DFT-r2SCAN gives a C vacancy with added 2 H near the interface of SiO2 on the polar faces of 4H-SiC (3.8 Å into the 4H-SiC from interface 1, the Si face, (0001), of 4H-SiC against SiO2) (remark: one site in one model; not checked against measurements) a ΔEr for passivation at EF = (Ec + Ev)/2 of 4H-SiC (atoms exchanged with H2 molecules, negative = exothermic) of -0.43 eV.
HISS gives Ge on Ga's site with added H near the interface of Al2O3 on cation-terminated In0.5Ga0.5As(001) (3.6 Å into the In0.5Ga0.5As from interface 1, the upper cation-terminated (001) face of In0.5Ga0.5As against Al2O3) (remark: one site in one model; the passivant doesn't stay bonded at the defect; includes a wider rearrangement of the stack; not checked against measurements) a passivation reaction energy relative to H2 molecules, with the Fermi level at In0.5Ga0.5As midgap (negative if exothermic) of 0.69 eV.
HISS gives C on O's site with added H near the interface of amorphous Al2O3 on amorphous InGaZnO4 (0.1 Å into the amorphous InGaZnO4 from interface 2) (remark: one site in one model; includes a wider rearrangement of the stack; an unsure charge correction; its depth differs with its charge; the passivant doesn't stay bonded at the defect; not checked against measurements) an energy change on passivation, atoms exchanged with H2 molecules, Fermi level at midgap of amorphous InGaZnO4 (negative if exothermic) of -1.72 eV.
DFT-HSE06 predicts that a Si vacancy decorated with 2 H atoms near the interface of SiO2 on Si-strained Si0.75Ge0.25(001) (3.5 Å into the Si0.75Ge0.25 from interface 1) (remark: one site in one model; a nearby site is lower; a lower state of another sort isn't counted; includes a wider rearrangement of the stack; not checked against measurements) has a passivation reaction energy relative to H2 molecules, with the Fermi level at Si0.75Ge0.25 midgap (negative if exothermic) of -1.57 eV.